formula, space group, method, remark, Γ-point LO phonon wavenumber [cm-1]
chromium(III) oxide (Cr2O3), "R-3c, rhombohedral", r²SCAN+U, the highest of several in any direction; with HSE06's ε∞, 748
titanium trisulfide (TiS3), "P21/m, monoclinic", r²SCAN, the highest of several in any direction, 573